Simulation summary

Zn at the Σ5 (310)[001] symmetric tilt grain boundary in fcc Cu, substituting for Cu, 1.24 solute atoms per nm² / r2SCAN / minimum Zn-Cu distance: 2.58 Å / zinc solute charge by Bader partitioning: 0.35 e / normal expansion relative to the clean grain boundary: 0.02 Å